- K3AsP2 (C2/c, no. 15): r2SCAN mean bond length between the As site and its 2 nearest neighbours 2.208 Å
- Ag2AsPO6 (C2/m, no. 12): HSE06 mean bond length between the As site and its 2 nearest neighbours 1.762 Å